Simulation summary

Task: estimate the DFT-LDA result for CuAgAl2Se4 (space group I-4).
Answer: orientationally averaged effective hole mass (harmonic average) 0.333 mₑ, isotropic shear modulus μ (Hill approximation) 25.06 GPa, Hill-averaged Young's modulus 67.58 GPa, highest zone-center phonon frequency of the computed cell 370.1 cm⁻¹, alloy formation enthalpy from the I-42d parent compounds AgAlSe2 and CuAlSe2 7.029 meV atom⁻¹ and Poisson's ratio (Voigt–Reuss–Hill average) 0.348

Q: What does DFT (PBEsol) give for RbKAuAs (space group P21/m) ((010)-plane biaxial strain: -2.25%)?
A: The strain energy is 4.532 meV atom⁻¹ and the avg. in-plane stress (+ = tension) is -1.086 GPa.

Q: What does DFT (PBEsol) give for ordered SrSi0.5Ge0.5O3 (space group Fm-3m) (remark: without LO-TO splitting)?
A: The highest phonon wavenumber at q = 0 (without LO–TO splitting) is 811 cm⁻¹.

Task: estimate the DFT (PBEsol) result for Co4CuAgAl2 (space group Cmmm) (remark: doubtful: it relaxed to a cell whose proportions differ from the given one's by over 8%).
Answer: magnetic moment per atom 0.5 μB/atom